DFT results

With r2SCAN, we obtain for Si at the (10-12)[1-210] symmetric tilt grain boundary in hcp Ru (substituting on the most open Ru site, one solute atom per 0.69 nm²) (remark: this method missed its lab check) an energy of the segregated solute minus that of the solute on a substitutional site in bulk Ru of 0.24 eV.